First-principles data

| Crystal | Functional | Remark | Zero-frequency dielectric constant |
|---|---|---|---|
| non-crystalline hafnium silicon aluminum oxynitride (Si/(Hf+Si+Al) = 0.25, Al/(Hf+Si+Al) = 0.2, N/(N+O) = 0.28) | r2SCAN | a learned potential made the glass | 16.4 |